When a (110) thin film of AgGaPd2 (thickness ~8 Å, Li replacing the outermost Ag atoms) is calculated with BEEF-vdW (remark: doubtful), the DOS within ~0.2 eV of EF is 0.309 states/eV per atom.
We ran HSE on Mg-site Au in trigonal MgS2Zn in #156 (1/9 substitution) (remark: doubtful: the run may have ended in a false, metastable or unconverged electronic or spin state) and found that its calculated widest DOS gap near the Fermi level EF is 2.690 eV, its calculated electronic gap between occupied and empty levels is 0.000 eV and its max. atomic spin moment ms is 0.261 Bohr magnetons.
We ran PBEsol+DMFT on tetragonal Al5CoNi3Pt in #99 and found that its largest long-lived d-shell local moment in the paramagnetic state is 0.200 Bohr magnetons and its highest instantaneous on-site magnetic moment of the d electrons is 1.325 Bohr magnetons.
When Al substituting for Zn (6-fold site) in Y2AuZn5 in P21/m (1 in 20) is calculated with GGA-PBEsol, the DOS within ~0.4 eV of EF is 0.537 states/eV per atom.